DFT results

Q: What does r²SCAN+rVV10 give for Tb7FeI12 (R-3)?
A: The compression modulus is 22 GPa.

Q: What does r²SCAN+rVV10 give for SrMgBi2 (I4/mmm)?
A: The shear modulus is 26.2 GPa, the modulus of elasticity is 63.4 GPa, the Poisson ratio is 0.21, the density is 6.98 g/cm3, the bulk modulus of elasticity is 34.9 GPa and the universal elastic anisotropy index is 0.25.

Task: estimate the r²SCAN result for Sr4YbF10 (I4/mmm).
Answer: reflectance at a wavelength of 450 nm 4 %, reflectance at a wavelength of 550 nm 3 %, reflectance at a wavelength of 633 nm 4 % and reflectance at a wavelength of 650 nm 5 %

Task: estimate the r²SCAN+rVV10 result for Sr4Rh2CuZn (P-6m2).
Answer: main component V_zz of the EFG tensor at Cu 2.84 ×10²¹ V/m², η_Q(Cu) 0.00, modulus of the copper nuclear quadrupole coupling e²Qq/h 15.1 MHz, max. NQR freq. (Cu) 7.55 MHz, main component V_zz of the EFG tensor at Zn 7.71 ×10²¹ V/m² and η_Q(Zn) 0.00